According to DFT (r2SCAN), Y<sub>3</sub>Ag<sub>2</sub>Ga<sub>9</sub> (space group Immm) has an avg. Im ε<sub>inter</sub> for λ from 800 to 2500 nm of 38. At the DFT (r2SCAN) level, Zr<sub>6</sub>CO (space group P-31c) shows an avg. Im ε<sub>inter</sub> for λ from 800 to 2500 nm of 35. According to DFT (r2SCAN), Sc<sub>2</sub>Ti<sub>3</sub>Si<sub>4</sub> (space group P2<sub>1</sub>/c) has an avg. Im ε<sub>inter</sub> for λ from 800 to 2500 nm of 32. According to r2SCAN+rVV10, CrS2 (space group P-3m1) has an avg. Im ε<sub>inter</sub> for λ from 800 to 2500 nm of 14.